Simulation summary

Si, gold substitutional complexed with a nitrogen substitutional, charge +1, spin 1/2, about C1 symmetry, nucleus: Si with 4 Si at 2.35 to 2.36 Å, 7.84 Å from the atom with the most spin / HSE (remark: the isotropic part lacks core polarization) / smallest-magnitude principal value of the ²⁹Si hyperfine tensor -10.3 MHz / intermediate-magnitude principal value of the ²⁹Si hyperfine tensor -11.0 MHz / largest-magnitude principal value of the ²⁹Si hyperfine tensor -23.5 MHz
α-quartz SiO2 in P3221, germanium incorporated on the silicon sublattice complexed with phosphorus incorporated on the silicon sublattice, charge 0, spin 1/2, about C1 symmetry, nucleus: Si with 4 O at 1.60 to 1.62 Å, 3.19 Å from the atom with the most spin / HSE (remark: this charge is never the stable one; the isotropic part lacks core polarization) / smallest-magnitude principal value of the ²⁹Si hyperfine tensor -29.8 MHz / intermediate-magnitude principal value of the ²⁹Si hyperfine tensor -29.8 MHz / largest-magnitude principal value of the ²⁹Si hyperfine tensor -35.1 MHz